## AlSi2S [P-3m1], (01-12) surface
DFT (r2SCAN) results
remark: perhaps lowered by a distortion
γ_surf: 1.16 J/m2

## Ni9Rh2O12 [C2/m], (11-2) surface
r2SCAN+U results
γ_surf: 1.68 J/m2

## Zr4SnB2N2 [P63mc], (10-11) surface
DFT (r2SCAN) results
γ_surf: 2.09 J/m2

## La5Zn3P3O5Br2 (001) [P4/nmm]
r2SCAN+rVV10 results
γ_surf: 0.20 J/m2

## Ca3CdSe4 (110) [Pm-3m]
r2SCAN+rVV10 results
γ_surf: 0.73 J/m2

## Y2Pd (210) [Fd-3m]
DFT (r2SCAN) results
remark: perhaps lowered by a distortion
γ_surf: 1.15 J/m2

## Ta2CrFeC3 (101) [Cm]
DFT (r2SCAN) results
γ_surf: 1.96 J/m2

## Sc3Ti2Ge3 [P63/mcm], (0001) surface
DFT (r2SCAN) results
γ_surf: 1.51 J/m2

## Co3Ni2CuTe2 (0001) [P3m1]
DFT (r2SCAN) results
γ_surf: 0.06 J/m2

## Ba16CaPt7O24 (110) [Amm2]
DFT (r2SCAN) results
remark: perhaps lowered by a distortion
γ_surf: 1.52 J/m2

## TiWFe4Al2 (111) [P4/mmm], no spin
DFT (r2SCAN) results
γ_surf: 3.56 J/m2

## Sr4As2Te [I-42d], (100) surface
r2SCAN+rVV10 results
remark: may be polar
γ_surf: 0.91 J/m2

## Hg4Ti6Ta4O25 (110) [C2]
r2SCAN+U results
γ_surf: 0.82 J/m2

## CuZnScO3 (10-14) [R3m]
DFT (r2SCAN) results
γ_surf: 1.27 J/m2

## Hf2Zr2N5H [C2], (30-1) surface
DFT (PBEsol) results
γ_surf: 1.41 J/m2

## ZnBeScAlO5 (011) [Pbam]
DFT (r2SCAN) results
γ_surf: 1.49 J/m2

## Zr2W3Re (10-12) [P6_3/mmc]
DFT (r2SCAN) results
γ_surf: 3.13 J/m2

## HgScO2 (100) [C2/m]
DFT (r2SCAN) results
γ_surf: 0.68 J/m2

## Pa4SeS (001) [P4/nmm]
r2SCAN+D4 results
γ_surf: 0.42 J/m2

## Sr10Ca2Al14O32Te (100) [I-4]
DFT (r2SCAN) results
remark: perhaps lowered by a distortion
γ_surf: 1.20 J/m2

## Pt4Si (111) [Cmmm]
DFT (r2SCAN) results
γ_surf: 1.75 J/m2

## K2H(CN) [R3m], (11-20) facet
r2SCAN+rVV10 results
γ_surf: 0.28 J/m2

## cubic antiperovskite Ca3AuN (221)
DFT (r2SCAN) results
γ_surf: 0.87 J/m2

## W2Re3O2N8H5 [Cm], (010) surface
r2SCAN+rVV10 results
γ_surf: 3.23 J/m2

## Ag16AuTa15O48 (01-12) [R-3]
DFT (r2SCAN) results
γ_surf: 0.99 J/m2

## K3Er2IrS6 (001) [C2/m]
DFT (r2SCAN) results
γ_surf: 0.59 J/m2

## Li4RhIrPd8Ag6In12 (311) [F-43m]
r2SCAN+rVV10 results
γ_surf: 1.28 J/m2

## thoreaulite (SnTa2O6), (100) facet
r2SCAN+rVV10 results
γ_surf: 0.68 J/m2

## NaHf3N4 [P63/mmc], (0001) surface
DFT (r2SCAN) results
γ_surf: 0.94 J/m2

## BaAl2Te4 (110) [P4/nbm]
r2SCAN+rVV10 results
γ_surf: 0.44 J/m2

## LiLa2AgO4 (101) [P4/mmm]
DFT (r2SCAN) results
remark: may be polar
γ_surf: 0.73 J/m2

## PdAg3 [I4/mmm], (213) surface
DFT (r2SCAN) results
γ_surf: 1.18 J/m2